Q: What does DFT-HSE06 give for a neutral As-on-In antisite defect (As_In) (site 2 of 4) in In8As7Sb (R3, no. 146) (32-atom cell)?
A: The calculated largest energy gap near the Fermi level is 0.582 eV and the calculated gap between the highest occupied and lowest unoccupied levels is 0.582 eV.

Task: estimate the DFT-HSE06 result for the (100) surface of Li2EuGeS4 (I-42m) (16.2 Å film).
Answer: calculated VBM–CBM gap 1.81 eV
In the lab, bulk Li2EuGeS4 (tetragonal, I-42m) shows a band gap of 2.54 eV.

Q: What does mBEEF give for GeSi6C (Amm2, no. 38)?
A: The DOS within ~0.4 eV of EF is 0.073 states/eV per atom.

Q: What does r2SCAN+SOC give for a (100) slab of Ca2Pd2Ag (Immm, no. 71) (6.7 Å film)?
A: The E_vac − EF is 3.45 eV.

Q: What does DFT-r2SCAN give for CuZrF6 (C2/m, no. 12)?
A: The unit-cell parameter a is 7.776 Å, the cell parameter along the b axis is 7.910 Å, the unit-cell parameter c is 5.616 Å, the D_calc is 3.521 g/cm³, the avg. NN distance rNN is 1.944 Å and the ∠(a, c) of the conventional cell is 132.8 deg.

Q: What does PET-OMat-S (machine-learned potential) give for CoNiCuAl2 (P3m1, no. 156) (remark: without LO-TO splitting)?
A: The highest-frequency Γ mode without LO–TO splitting is 392 cm^-1.

Task: estimate the r2SCAN+rVV10 result for Mn2CoAl2B2 (Cmmm, no. 65) (remark: doubtful: it includes the strain energy of another functional's geometry).
Answer: formation energy from the elements -0.45 eV atom⁻¹

Q: What does DFT-r2SCAN give for Mn substituting for Si in Cu2ZnSiSe4 (Pmn21) (1 in 4)?
A: The substitution energy is -0.15 eV.